Computed values

crystal; system; functional; remark; result
Y-doped Σ9 (221)[1-10] symmetric tilt grain boundary of fcc Cu; Cu substitutional site, 2.5 Å off the boundary plane, 1 solute/0.77 nm²; r2SCAN; this method missed its lab check; solute segregation energy, referenced to a substitutional site in bulk Cu (negative values favour segregation) -0.68 eV
Be at the coincidence interface of Cu(111) with Ru(0001); one solute atom per 0.72 nm², matched at 13:12 surface cells, rotated by 16.1°, Ru strained by -2.7% and -2.7%; r2SCAN; "not checked against measurements; an idealized interface, with no sites tried inside the Ru"; solute binding energy at the most stable site relative to a substitutional site in bulk Cu, negative if bound -0.28 eV
P at the coincidence interface of Cu(001) with TiN(001); one solute atom per 0.83 nm², matched at 13:9 surface cells, rotated by 33.7°, TiN strained by 1.5% and 1.5%; r2SCAN; "not checked against measurements; an idealized interface, with no sites tried inside the TiN"; solute binding energy at the most stable site relative to a substitutional site in bulk Cu, negative if bound -1.02 eV